First-principles data

Formula  Case  Functional  Remark  Result
β-Si3N4(0001) with 6.0 OH/nm² and 6.0 NH/nm²  reaction O-H* + Hf(OtBu)4 → O-Hf(OtBu)3* + tBuOH (Hf(OtBu)4 = tetrakis(tert-butoxo)hafnium), in-plane cell area 1.50 nm², pressure of the gas 10 Pa  transition-state theory on rev-vdW-DF2//r2SCAN+rVV10  this method missed its lab check on sticking probabilities; the slab has a lower form  Arrhenius parameter E_a for the rate constant from the adsorbed state at 250 °C 0.37 eV; decadic logarithm of the rate coefficient in s⁻¹ for reaction out of the adsorbed state at 250 °C 7.1; log k_b (base 10, backward reaction, s⁻¹) at 250 °C 4.5; log10 of the reactive sticking coefficient at 250 °C -7.0
amorphous Al2O3 surface bearing 7.2 OH groups per nm²  reaction Ru(tmm)(CO)3 → Ru(tmm)(CO)2* + CO (Ru(tmm)(CO)3 = tricarbonyl(trimethylenemethane)ruthenium) at a full inhibitor layer of bis(dimethylamino)dimethylsilane (bound by SiMe2(NMe2)2 + H* → SiC4H12N* + C2H7N; 1.8 per nm²), less one molecule per cell,, in-plane cell area 1.11 nm², pressure of the gas 10 Pa  transition-state theory on ωB97M-V//r2SCAN+rVV10  not checked against measurements; an unconfirmed saddle; one patch of a glass that a learned potential made; the slab has a lower form; with estimated vibrations  Arrhenius parameter E_a for the rate constant from the adsorbed state at 250 °C 1.67 eV; decadic logarithm of the rate coefficient in s⁻¹ for reaction out of the adsorbed state at 250 °C -2.7; log k_b (base 10, backward reaction, s⁻¹) at 250 °C 3.5; log10 of the reactive sticking coefficient at 250 °C -12.9
amorphous HfO2 surface bearing 6.7 OH groups per nm²  reaction O-H* + MoCl5 → O-MoCl4* + HCl at a full inhibitor layer of butylphosphonic acid (bound by BuPO3H2 + OH* → PC4H10O3* + H2O; 3.3 per nm²), in-plane cell area 1.19 nm², pressure of the gas 10 Pa  transition-state theory on optB88-vdW//r2SCAN+rVV10  not checked against measurements; a higher saddle may lie on the way; an unconfirmed saddle; one patch of a glass that a learned potential made; with estimated vibrations  Arrhenius parameter E_a for the rate constant from the adsorbed state at 400 °C 0.86 eV; decadic logarithm of the rate coefficient in s⁻¹ for reaction out of the adsorbed state at 400 °C 5.4; log k_b (base 10, backward reaction, s⁻¹) at 400 °C 9.3; log10 of the reactive sticking coefficient at 400 °C -6.6
bare Ru(0001) surface  reaction HfCl4 → HfCl3* + Cl* at a full inhibitor layer of trimethylamine (bound by NMe3 → C3H8N* + ½ H2; 3.2 per nm²), in-plane cell area 1.57 nm², pressure of the gas 10 Pa  transition-state theory on r2SCAN+rVV10  not checked against measurements; from a constrained structure, not a true saddle; the inhibitors move aside, over an unknown barrier; the top may be a constrained point on the way into the layer; with estimated vibrations  Arrhenius parameter E_a for the rate constant from the adsorbed state at 250 °C 0.14 eV; log10(A / s⁻¹) for the reaction from the adsorbed state at 250 °C 12.1; decadic logarithm of the rate coefficient in s⁻¹ for reaction out of the adsorbed state at 250 °C 10.7; log k_b (base 10, backward reaction, s⁻¹) at 250 °C -4.3; log10 of the reactive sticking coefficient at 250 °C -2.5
bare W(110) surface  reaction Mo(C6H6)2 → C12H11Mo* + H* (by C-H scission), in-plane cell area 1.13 nm², pressure of the gas 10 Pa  transition-state theory on optB88-vdW//r2SCAN+rVV10  r2SCAN+rVV10 missed its lab check on sticking probabilities; crowded by its periodic images; the adsorbed molecule has a nearly broken bond  Arrhenius parameter E_a for the rate constant from the adsorbed state at 250 °C 1.14 eV; decadic logarithm of the rate coefficient in s⁻¹ for reaction out of the adsorbed state at 250 °C 3.8
amorphous SiO2 surface bearing 4.1 OH groups per nm²  reaction [C2H3O2]* + HfCp2Cl2 → Cl* + [C2H3O2]Hf(C5H5)2Cl (HfCp2Cl2 = dichlorobis(cyclopentadienyl)hafnium) at a full inhibitor layer of acetic acid (bound by AcOH + OH* → C2H3O2* + H2O; 3.4 per nm²), in-plane cell area 1.45 nm², pressure of the gas 10 Pa  transition-state theory on rev-vdW-DF2//r2SCAN+rVV10  not checked against measurements; a spectator ligand has slipped on or left its metal; from a constrained structure, not a true saddle; one patch of a glass that a learned potential made; the slab has a lower form; with estimated vibrations  Arrhenius parameter E_a for the rate constant from the adsorbed state at 250 °C 2.19 eV; decadic logarithm of the rate coefficient in s⁻¹ for reaction out of the adsorbed state at 250 °C -10.6; log k_b (base 10, backward reaction, s⁻¹) at 250 °C 1.1; log10 of the reactive sticking coefficient at 250 °C -21.2
amorphous TiO2 with 4.1 OH per nm²  reaction O-H* + Ru(tmm)(CO)3 → O-Ru(CO)3(tmm·H)* (Ru(tmm)(CO)3 = tricarbonyl(trimethylenemethane)ruthenium) at a full inhibitor layer of bis(dimethylamino)dimethylsilane (bound by SiMe2(NMe2)2 + H* → SiC4H12N* + C2H7N; 2.0 per nm²), less one molecule per cell,, 1.46 nm² cell, gas at 10 Pa  transition-state theory on HSE06-D3(BJ)//r2SCAN+rVV10  not checked against measurements; one patch of a glass that a learned potential made; with estimated vibrations  Arrhenius parameter E_a for the rate constant from the adsorbed state at 250 °C 1.24 eV; decadic logarithm of the rate coefficient in s⁻¹ for reaction out of the adsorbed state at 250 °C 0.9; log k_b (base 10, backward reaction, s⁻¹) at 250 °C 2.4; log10(forward TOF / s⁻¹) at 250 °C, without the back reaction -5.1
H-terminated Si(110) (one H per top-layer Si atom)  reaction Si-H* + MoO2Cl2 → Si-(MoO2Cl2·H)*, in-plane cell area 1.25 nm², pressure of the gas 10 Pa  transition-state theory on r2SCAN+rVV10  this method missed its lab check on sticking probabilities; with estimated vibrations  Arrhenius parameter E_a for the rate constant from the adsorbed state at 250 °C 0.81 eV; log10(A / s⁻¹) for the reaction from the adsorbed state at 250 °C 11.8; decadic logarithm of the rate coefficient in s⁻¹ for reaction out of the adsorbed state at 250 °C 4.0; log k_b (base 10, backward reaction, s⁻¹) at 250 °C 2.9; log10(forward TOF / s⁻¹) at 250 °C, without the back reaction -5.7
bare Mo(110)  reaction HfCl4 → HfCl3* + Cl* at a full inhibitor layer of acetylacetone (enol) (bound by Hacac → C5H7O2* + ½ H2; 3.3 per nm²), less one molecule per cell,, 1.54 nm² cell, gas at 10 Pa  transition-state theory on r2SCAN+rVV10  not checked against measurements; with estimated vibrations  Arrhenius parameter E_a for the rate constant from the adsorbed state at 250 °C 0.12 eV; log10(A / s⁻¹) for the reaction from the adsorbed state at 250 °C 13.1; decadic logarithm of the rate coefficient in s⁻¹ for reaction out of the adsorbed state at 250 °C 11.9; log k_b (base 10, backward reaction, s⁻¹) at 250 °C 10.0; log10(forward TOF / s⁻¹) at 250 °C, without the back reaction 4.1
bare Cu(111) surface  reaction Ru(EtCp)2 → C14H17Ru* + H* (by C-H scission; Ru(EtCp)2 = bis(ethylcyclopentadienyl)ruthenium) at a full inhibitor layer of ethanol (bound by EtOH → C2H5O* + ½ H2; 4.7 per nm²), in-plane cell area 1.48 nm², pressure of the gas 10 Pa  transition-state theory on r2SCAN+rVV10  not checked against measurements; an unconfirmed saddle; the inhibitors move aside, over an unknown barrier; with estimated vibrations  Arrhenius parameter E_a for the rate constant from the adsorbed state at 250 °C 1.41 eV; log10(A / s⁻¹) for the reaction from the adsorbed state at 250 °C 13.9; decadic logarithm of the rate coefficient in s⁻¹ for reaction out of the adsorbed state at 250 °C 0.3; log k_b (base 10, backward reaction, s⁻¹) at 250 °C 5.6; log10 of the reactive sticking coefficient at 250 °C -13.5
bare TiN(100)  reaction MoCl5 → MoCl4* + Cl* at a full inhibitor layer of 1-hexyne (bound by BuCCH → C6H9* + ½ H2; 5.6 per nm²), 1.78 nm² cell, gas at 10 Pa  transition-state theory on optB88-vdW//r2SCAN+rVV10  not checked against measurements; from a constrained structure, not a true saddle; the adsorbed precursor is ionized, so this holds only at about one per cell; the inhibitors move aside, over an unknown barrier; the rate leaves out the wait in a deeper state, so may be far too fast; the top may be a constrained point on the way into the layer; with estimated vibrations  Arrhenius parameter E_a for the rate constant from the adsorbed state at 400 °C 1.16 eV; decadic logarithm of the rate coefficient in s⁻¹ for reaction out of the adsorbed state at 400 °C 3.5
hydroxylated monoclinic ZrO2(-111) with 4.5 bridging OH nm⁻²  reaction HfCpCl3 → Hf(C5H5)Cl2* + Cl* (HfCpCl3 = trichloro(cyclopentadienyl)hafnium), in-plane cell area 1.33 nm², pressure of the gas 10 Pa  transition-state theory on ωB97M-V//r2SCAN+rVV10  r2SCAN+rVV10 missed its lab check on sticking probabilities; includes a rearrangement of the surface  Arrhenius parameter E_a for the rate constant from the adsorbed state at 250 °C 0.82 eV; decadic logarithm of the rate coefficient in s⁻¹ for reaction out of the adsorbed state at 250 °C 4.4; log10(forward TOF / s⁻¹) at 250 °C, without the back reaction 3.9
fully H-covered 4H-SiC(0001) with one adatom on each top Si site  reaction Si-H* + MoO2Cl2 → Si-(MoO2Cl2·H)*, in-plane cell area 0.98 nm², pressure of the gas 10 Pa  transition-state theory on optB88-vdW//r2SCAN+rVV10  r2SCAN+rVV10 missed its lab check on sticking probabilities; on the hexagonally stacked one of this polytype's two terraces  Arrhenius parameter E_a for the rate constant from the adsorbed state at 250 °C 1.14 eV; decadic logarithm of the rate coefficient in s⁻¹ for reaction out of the adsorbed state at 250 °C 0.6; log k_b (base 10, backward reaction, s⁻¹) at 250 °C -1.7; log10(forward TOF / s⁻¹) at 250 °C, without the back reaction -8.7
Cu2O(100) with 5.6 bridging OH per nm² (a model of copper's native oxide)  reaction C6H11O* + H2O → C6H12O + OH* at a full inhibitor layer of 3-hexyne (bound by hexyne + H* → C6H11*; 2.8 per nm²), 1.43 nm² cell, gas at 10 Pa  transition-state theory on optB88-vdW//r2SCAN+rVV10  r2SCAN+rVV10 missed its lab check on layers' densities and losses; the adsorbed and transition states count from slightly different forms of the surface; the reference surface relaxed to a lower form  Arrhenius parameter E_a for the rate constant from the adsorbed state at 250 °C 0.89 eV; decadic logarithm of the rate coefficient in s⁻¹ for reaction out of the adsorbed state at 250 °C 3.5